Calculated properties

Calculations on Sr₆SnSiNF (F-43m, #216) with PET-MAD-S 1.6 (machine-learned potential) yield a longitudinal sound velocity vl (polycrystalline) of 4.417 km/s, a transverse elastic wave velocity in the polycrystal of 2.725 km/s and a θD from the mean sound velocity of 296.1 K.
With r2SCAN meta-GGA, we obtain for NbMnNi₂ (I4/mmm, #139) (at the lattice parameters of MoMnNi₂) a longitudinal sound velocity vl (polycrystalline) of 6.113 km/s, a transverse elastic wave velocity in the polycrystal of 3.167 km/s and a θD from the mean sound velocity of 458.7 K.
Calculations on Rb₃FeH₆ (Fm-3m, #225) with MACE-MPA-0 (machine-learned potential) yield a longitudinal sound velocity vl (polycrystalline) of 3.622 km/s, a transverse elastic wave velocity in the polycrystal of 2.064 km/s and a θD from the mean sound velocity of 274.5 K.
With DFT (PBEsol), we obtain for MgCrRh2 (P4/mmm) a longitudinal sound velocity vl (polycrystalline) of 5.410 km/s, a transverse elastic wave velocity in the polycrystal of 2.755 km/s and a θD from the mean sound velocity of 382.4 K.
Calculations on NiP2 (Pa-3) (on the lattice of PtP2) with PET-MAD-S 1.6 (machine-learned potential) yield a longitudinal sound velocity vl (polycrystalline) of 5.838 km/s, a transverse elastic wave velocity in the polycrystal of 3.932 km/s and a θD from the mean sound velocity of 510.4 K.
With PET-OMat-S (machine-learned potential), we obtain for LaPt₃ (Pm-3m, #221) a longitudinal sound velocity vl (polycrystalline) of 3.482 km/s, a transverse elastic wave velocity in the polycrystal of 1.660 km/s and a θD from the mean sound velocity of 208.4 K.
Calculations on Rb₃CoH₆ (Fm-3m, #225) with MACE-MPA-0 (machine-learned potential) yield a longitudinal sound velocity vl (polycrystalline) of 3.445 km/s, a transverse elastic wave velocity in the polycrystal of 1.887 km/s and a θD from the mean sound velocity of 253.8 K.
With DFT (PBEsol), we obtain for YCrPt6 (P4/mmm) a longitudinal sound velocity vl (polycrystalline) of 4.372 km/s, a transverse elastic wave velocity in the polycrystal of 2.189 km/s and a θD from the mean sound velocity of 292.4 K.
With PET-OMat-S (machine-learned potential), we obtain for Sr₃NiO (Pm-3m, #221) a longitudinal sound velocity vl (polycrystalline) of 3.267 km/s, a transverse elastic wave velocity in the polycrystal of 1.367 km/s and a θD from the mean sound velocity of 154.1 K.
Calculations on Fe₄CoRh (F-43m, #216) with SevenNet-l3i5 (machine-learned potential) yield a longitudinal sound velocity vl (polycrystalline) of 6.965 km/s, a transverse elastic wave velocity in the polycrystal of 3.068 km/s and a θD from the mean sound velocity of 450.0 K.
With SevenNet-0 (machine-learned potential), we obtain for Cu₇Cd (Fm-3m, #225) a longitudinal sound velocity vl (polycrystalline) of 4.122 km/s, a transverse elastic wave velocity in the polycrystal of 1.784 km/s and a θD from the mean sound velocity of 255.5 K.
Calculations on ZrAgF₆ (Fm-3m, #225) with SevenNet-l3i5 (machine-learned potential) yield a longitudinal sound velocity vl (polycrystalline) of 4.923 km/s, a transverse elastic wave velocity in the polycrystal of 0.951 km/s and a θD from the mean sound velocity of 120.5 K.
Calculations on Hf₅Mn₄Fe (P4/mmm, #123) with DFT (PBEsol) yield a longitudinal sound velocity vl (polycrystalline) of 4.580 km/s, a transverse elastic wave velocity in the polycrystal of 2.383 km/s and a θD from the mean sound velocity of 320.7 K.
Calculations on Mg₂GdCu (I4/mmm, #139) with HSE12s yield a longitudinal sound velocity vl (polycrystalline) of 3.387 km/s, a transverse elastic wave velocity in the polycrystal of 1.531 km/s and a θD from the mean sound velocity of 184.5 K.
Calculations on LiVRuSi (F-43m, #216) with PET-OMat-S (machine-learned potential) yield a longitudinal sound velocity vl (polycrystalline) of 6.830 km/s, a transverse elastic wave velocity in the polycrystal of 3.798 km/s and a θD from the mean sound velocity of 542.2 K.
With DFT (PBEsol), we obtain for SrSbAsO₆ (P-31m, #162) a longitudinal sound velocity vl (polycrystalline) of 5.852 km/s, a transverse elastic wave velocity in the polycrystal of 3.184 km/s and a θD from the mean sound velocity of 443.2 K.